PW6B95-D3(BJ)//ωB97X-D3(BJ) run on gas-phase ligand-exchange reaction MoO2Br2 + Si2H6 → MoH(O)2Br + SiH3SiH2Br (remark: not checked against measurements) finished: activation enthalpy at 298 K relative to the separated reactants on the singlet surface = 102.8 kJ/mol
PBE0-D3(BJ)//ωB97X-D3(BJ) run on gas-phase reaction SiCl(CH3)3 + C6H5OH → Si(CH3)3(OC6H5) + HCl, second reactant: a molecular model of a phenolic hydroxyl; surface modeled: an oxidised carbon mask, or a resist (remark: not checked against measurements) finished: activation enthalpy at 298 K relative to the separated reactants on the singlet surface = 107.6 kJ/mol
ωB97M(2)//PBE0-D3(BJ) run on gas-phase reaction Bi(NEt2)3 → Bi(NHEt)(NEt2)2 + C2H4 (remark: not checked against measurements) finished: one-step enthalpy of the transition state relative to the reactants at 298 K = 251.9 kJ/mol
ωB97M-V//ωB97X-D3(BJ) run on gas-phase ligand-exchange reaction MoF6 + SiH2Cl2 → MoHF5 + SiHCl2F (remark: not checked against measurements) finished: activation enthalpy at 298 K relative to the separated reactants on the singlet surface = 83.5 kJ/mol
r2SCAN-D4//ωB97X-D3(BJ) run on gas-phase abstraction reaction of ZrCl4 with SiH3 to give ZrCl3 and SiH3Cl (remark: the same calculation in ωB97M-V missed its lab check on activation energies; the saddle lies below the separated products) finished: activation enthalpy ΔH‡ at 298 K for the doublet pathway from isolated reactants = 10.8 kJ/mol
r2SCAN-D4//ωB97X-D3(BJ) run on gas-phase ligand exchange NbH3Cp2 + Al(CH3)3 → NbH2(CH3)Cp2 + AlH(CH3)2 (remark: not checked against measurements) finished: activation enthalpy at 298 K relative to the separated reactants on the singlet surface = 102.5 kJ/mol
PBE0-D3(BJ) run on gas-phase reaction Al(N(CH3)2)2(Me-amd) → AlH(N(CH3)2)(Me-amd) + CH3NCH2, Me-amd: N,N'-dimethylacetamidinate (remark: the same calculation in ωB97M-V missed its lab check on main-group barriers) finished: Eyring activation enthalpy at 298 K (single step) = 206.2 kJ/mol, one-step entropy of activation (298 K, 1 bar) = -13 J/(mol K)
r2SCAN-D4//ωB97X-D3(BJ) run on the gas-phase silylation Al(CH3)2Cl + SiH4 → Al(SiH3)(CH3)Cl + CH4 (remark: not checked against measurements) finished: activation enthalpy at 298 K relative to the separated reactants on the singlet surface = 115.4 kJ/mol
ωB97M(2)//PBE0-D3(BJ) run on the gas-phase reaction Al(CH3)3 → Al(CH2)(CH3) + CH4 (remark: the same calculation in ωB97M-V missed its lab check on main-group barriers) finished: Eyring activation enthalpy at 298 K (single step) = 325.3 kJ/mol
ωB97M-V//ωB97X-D3(BJ) run on gas-phase ligand-exchange reaction IrF6 + TiCl4 → IrClF5 + TiCl3F (remark: not checked against measurements; strong spin-orbit coupling is left out) finished: ΔH_act at 298 K (quartet PES, separated reactants as zero) = 66.7 kJ/mol
PBE0-D3(BJ) run on gas-phase reaction Ti(OMe)4 → TiH(OMe)3 + HCHO (remark: not checked against measurements; the saddle lies below the separated products) finished: one-step enthalpy of the transition state relative to the reactants at 298 K = 231.3 kJ/mol, activation entropy ΔS‡ at T = 298 K and p = 1 bar for a single step = -15 J/(mol K)
PBE0-D3(BJ) run on the gas-phase reaction MoHF3 → MoF2 + HF (remark: not checked against measurements; the products need a change of spin) finished: one-step enthalpy of the transition state relative to the reactants at 298 K = 273.4 kJ/mol, activation entropy ΔS‡ at T = 298 K and p = 1 bar for a single step = 21 J/(mol K)